* GaN, Ir_Ga defect, N↑ − N↓ equivalent to 2 μB at q = 0 and 3 μB at q = -1: HISS + one-dimensional multiphonon theory with HSE06 coupling (remark: such values missed their lab check badly, and real capture can be far faster) electron-capture cross section of the 0 charge state at 300 K, direct multiphonon process 2.7e-16 cm²
* an isolated pair of neutral Na and Kr atoms, lowest electronic state found: scalar-relativistic r2SCAN highest occupied molecular orbital (HOMO) energy at r = 0.5 Å -2.60 eV, highest occupied molecular orbital (HOMO) energy at r = 0.6 Å -1.57 eV, highest occupied molecular orbital (HOMO) energy at r = 0.7 Å -2.21 eV, highest occupied molecular orbital (HOMO) energy at r = 0.8 Å -2.43 eV, highest occupied molecular orbital (HOMO) energy at r = 0.9 Å -2.52 eV, highest occupied molecular orbital (HOMO) energy at r = 1 Å -2.58 eV
* diffusion of subsurface H toward the Al-terminated θ-CuAl₂(001) surface, the most weakly bound atom of an adsorbed layer of 9.6 H atoms/nm² (7 per cell), with the others left on the surface, from its most stable site up to 2.15 Å deep to that on the surface, no tunneling: rev-vdW-DF2 + harmonic transition-state theory (remark: not checked against measurements; the saddle leads to a state with another adatom moved) common logarithm of the first-order rate constant (s⁻¹) at 200 °C 9.5, common logarithm of the first-order rate constant (s⁻¹) at 300 °C 10.2, common logarithm of the first-order rate constant (s⁻¹) at 400 °C 10.7
* isolated He⁰–Cs⁰ atom pair, lowest electronic state found, interaction energy divided by the bare nuclear Coulomb repulsion: scalar-relativistic r2SCAN (remark: not checked against measurements) φ(r = 2.4 Å) 0.000619, φ(r = 2.6 Å) 0.000393, φ(r = 2.8 Å) 0.000273, φ(r = 3 Å) 0.000207, φ(r = 3.25 Å) 0.000161, φ(r = 3.5 Å) 0.000131
* BN/RhSi(011) (MnP-type, Si-terminated, axes b < a < c): r2SCAN+rVV10//rev-vdW-DF2 (remark: the same calculation in rev-vdW-DF2 missed its lab check) formation energy relative to BH₃(g), NH₃(g) and H₂(g) -0.27 eV
* Al(CH₃CH(CH₂)CH₃)2Cl* → Al(CH₃CH(CH₂)CH₃)Cl* + CH₃CH(CH₂)CH₃* on the Al-terminated Al₃Ti(110) surface: rev-vdW-DF2 (remark: this method puts whole depositions too far uphill) ΔE of reaction with adsorbates at infinite separation -0.17 eV
* isolated Ar⁰–Pt⁰ atom pair, zero of energy at infinitely separated atoms, lowest electronic state obtained: scalar-relativistic MP2 (remark: not checked against measurements) interaction energy at a separation of 0.9 Å 228.5 eV
* reaction Ru(hfac)2* + O* → Ru(CF3C(O)CC(CF3)O)(hfac)* + OH* on Ru(0001), hfac: hexafluoroacetylacetonate: rev-vdW-DF2 dTS(C-H), breaking bond 1.55 Å, H-O bond length in the transition state (forming bond) 1.15 Å, abs(ν_imag) at the TS, rigid slab 1087 cm^-1, net QTAIM charge on the adsorbate in the transition state -2.72 e, ΔZPE‡ (forward) -0.18 eV